Task: estimate the SevenNet-0 (machine-learned potential) result for TaO2Br [P4/mmm].
Answer: volume 20 Å³ per atom

Task: estimate the LDA result for BaCaFeH6 [F-43m].
Answer: volume 11 Å³ per atom